DFT results

formula & symmetry & system & method & remark & result \\
\hline
CsH₆KSi (110) surface & F4̄3m & thickness t = 5.7 Å & hybrid DFT (HSE06) & - & theoretical electronic band gap 3.20 eV \\
InN & - & - & rMS-RPBEl & - & theoretical HOMO-LUMO gap 0.000 eV \\
trirutile Bi₂MgO₆ & - & Pb(Bi), 6.25% Pb substitution & DFT (r2SCAN) & doubtful: the moment doesn't fit the electron count, so bands are partly filled on this k-mesh & net μ_spin per cell 0.740 μB; largest local magnetic moment (spin contribution) 0.076 μB \\
AlGa₃P₃Sb & Amm2 & Ti(Al), 1 in every 4 substituted & HISS & - & theoretical HOMO-LUMO gap 1.326 eV; net μ_spin per cell 1 μB; largest local magnetic moment (spin contribution) 0.880 μB \\
NiSi₂Y₂ & - & (001) surface slab, ca. 9 Å thick, in the ordered crystal's own setting & DFT (r2SCAN) & - & average DOS within approximately ±0.2 eV of the Fermi level 0.426 states/eV per atom \\
S₂Ti & - & atomically thin sheet & DFT (LDA) & - & average DOS within approximately ±0.4 eV of the Fermi level 0.268 states/eV per atom \\
MgCe2Si2 & P4/mbm & - & DFT (PBEsol) & doubtful: the average over energy may be far from the value at the Fermi level itself, and can even change the other way & spin polarisation in the vicinity of the Fermi level 44.67 % \\
BaMgSr₂ & C2/m & neutral Cᵢ, cell size N_atoms = 32 & DFT (r2SCAN) & - & average DOS within approximately ±0.4 eV of the Fermi level 1.084 states/eV per atom \\
IrPZr₂ & P2₁/m & - & PET-OMAD-S (machine-learned potential) & - & E_f -1.13 eV atom⁻¹ \\
InMnScSe₃ (110) surface & Cmcm & thickness t = 3.7 Å & DFT (r2SCAN) & not the ground state & magnetic moment per atom 0.83 μ_B/atom \\
FeGa₈Ir₄Mn & C2/m & - & hybrid DFT (HSE06) & - & E_f -0.51 eV atom⁻¹ \\
AsBi₂Zr₆ & P31m & Y(Zr) (11-fold site), 1 in every 18 substituted & DFT (r2SCAN) & - & average DOS within approximately ±0.4 eV of the Fermi level 0.726 states/eV per atom \\
CdZn2S3 & P31m & - & r2SCAN+D3(BJ)-ATM & - & theoretical minimum direct band gap 2.217 eV \\
Co2AsTe2 & - & Al substituting for As in a sheet, 1 in 7 & DFT (r2SCAN) & doubtful & work function Φ 4.90 eV \\
AsIrZr & Imm2 & - & MS0 & - & average DOS within approximately ±0.4 eV of the Fermi level 0.389 states/eV per atom \\
CsSb₂TlZn₂ (112̄0) surface & P3̄m1 & thickness t = 9.0 Å & DFT (r2SCAN) & - & γ_surf 0.37 J/m2 \\